Formula & Space group & System & Theory & Result \\
\hline
Nb$_4$VN$_5$ & P$\bar{6}$m2 & - & DFT (LDA) & density of states within about 0.2 eV of the Fermi level 0.145 states/eV per atom \\
Ni$_3$TeP$_3$Cl$_3$ & R3 & -1.6% [0001] uniaxial strain & DFT (LDA) & density of states within about 0.2 eV of the Fermi level 0.604 states/eV per atom; energy relative to the unstrained cell 0.400 meV/atom; uniaxial stress, positive in tension -0.459 GPa \\